| formula | system | functional | remark | quadrupole coupling C_Q of ¹⁷O [MHz] | field-gradient asymmetry η |
|---|---|---|---|---|---|
| amorphous phase of InGaZnO4 (3 K/ps quench) | O atom (bonded to 1 In and 2 Ga; 3.52 Å from the defect) at an O vacancy holding one H (charge -1; as H on metal; the missing O was bonded to 2 In and 1 Zn; nearest metals Zn at 1.4 Å, Ga at 1.5 Å, In at 2.4 Å, Zn at 2.9 Å and Zn at 3.5 Å) | DFT (r2SCAN) | such values missed their lab check; a learned potential made the glass; metals trap two of the electrons, and in HSE06 such forms are almost never as stable as charge +1 | 5.83 | 0.58 |